Computed values

With HSE12s, we obtain for Ca2Pd3AuGa4 (C222) a density of electronic states g(E) within roughly 0.4 eV on either side of the Fermi level of 0.422 states/eV per atom.

With PBEsol, we obtain for a Mn substitutional on Ti (site 1 of 4) in NbTi4HfN6 (P3m1) (1 out of 16) a density of electronic states g(E) within roughly 0.4 eV on either side of the Fermi level of 0.425 states/eV per atom, a spin polarization P close to the Fermi level of 5.44 %, a total spin moment per cell of 3.855 μB and a maximum atom-resolved spin moment of 3.410 μB.

With PBEsol, we obtain for FeCo6Ge (P-6m2) a density of electronic states g(E) within roughly 0.4 eV on either side of the Fermi level of 1.263 states/eV per atom, a spin polarization P close to the Fermi level of -37.13 % and a maximum atom-resolved spin moment of 2.412 μB.

With rMS-RPBEl, we obtain for a Mn substitutional on Ni in L12 InNi3 (x_Mn = 16.7%) a density of electronic states g(E) within roughly 0.4 eV on either side of the Fermi level of 0.593 states/eV per atom, a spin polarization P close to the Fermi level of -32.61 %, a total spin moment per cell of 5.393 μB and a maximum atom-resolved spin moment of 3.807 μB.

Calculations on a neutral Zn-on-Ti antisite in Zn3Ir2Ti3 (P-62m) (24-atom supercell) with r²SCAN yield a density of electronic states g(E) within roughly 0.4 eV on either side of the Fermi level of 0.567 states/eV per atom.

Calculations on Ta substituting for Ca in Ca3AlO (Pm-3m) (1 in 24) with LDA (remark: doubtful) yield a density of electronic states g(E) within roughly 0.4 eV on either side of the Fermi level of 0.485 states/eV per atom.

With BEEF-vdW, we obtain for Ti2TaHfSe8 (Cm) a density of electronic states g(E) within roughly 0.4 eV on either side of the Fermi level of 0.416 states/eV per atom.

With optB88-vdW, we obtain for YRu2Zn2C (P4/mmm) a density of electronic states g(E) within roughly 0.4 eV on either side of the Fermi level of 0.475 states/eV per atom.